At the DFT-PBEsol level, BeHg5Se4Te2 (P3m1) shows a second-order elastic constant C44 of 13.15 GPa, a polycrystalline Poisson's ratio ν (Hill average) of 0.398, a polycrystalline longitudinal elastic wave velocity vl of 2.868 km/s, a transverse elastic wave velocity in the polycrystal of 1.181 km/s and a θD from elastic constants of 130.0 K. According to PET-OMAD-S (machine-learned potential), Sc3LiIn3Si2 (P-62m) has a second-order elastic constant C44 of 55.63 GPa, a polycrystalline Poisson's ratio ν (Hill average) of 0.271, a polycrystalline longitudinal elastic wave velocity vl of 4.998 km/s, a transverse elastic wave velocity in the polycrystal of 2.800 km/s and a θD from elastic constants of 349.0 K. According to PET-OMAD-S (machine-learned potential), BeLi2Br4 (I-42m) has a second-order elastic constant C44 of 8.40 GPa, a polycrystalline Poisson's ratio ν (Hill average) of 0.341, a polycrystalline longitudinal elastic wave velocity vl of 2.495 km/s, a transverse elastic wave velocity in the polycrystal of 1.225 km/s and a θD from elastic constants of 138.5 K. According to PET-OMat-S (machine-learned potential), Ga2Al2AsSb3 (R3m) has a second-order elastic constant C44 of 25.98 GPa, a polycrystalline Poisson's ratio ν (Hill average) of 0.253, an empirical-model Hv of 4.395 GPa, a polycrystalline longitudinal elastic wave velocity vl of 4.375 km/s, a transverse elastic wave velocity in the polycrystal of 2.516 km/s and a θD from elastic constants of 272.0 K.